crystal & space group & case & theory & remark & surface energy γ [J/m^2] \\
\hline
MgZn3O4 & P3m1 & (11-20) surface, 8.2 Å film & PBE+D3 & doubtful: it includes the strain energy of another functional's geometry & 1.33 \\